r2SCAN+rVV10 gives the reaction O-Sb(OEt)2* → O-Sb(OH)(OEt)* + CH2=CH2 (alkene elimination; following O-H* + Sb(OEt)3 → O-Sb(OEt)2* + EtOH; the grafted Sb is bonded to one O of the surface) on α-cristobalite SiO₂(101) with 4.9 Q3 silanols (single Si-OH) per nm² (surface cell area 1.63 nm²) a TS bond distance O-H, shorter of the two bonds formed in the reaction of 1.01 Å, a distance between O and H at the transition state, the longer of two bonds the reaction forms of 1.32 Å, a transition-state interatomic distance of the O–C bond broken in the reaction of 2.00 Å, a transition-state interatomic distance of the C–H bond broken in the reaction of 1.29 Å, a transition-state interatomic distance of the O–H bond broken in the reaction of 1.59 Å and a lower bound on the magnitude of the imaginary frequency at the transition state of 912 cm⁻¹.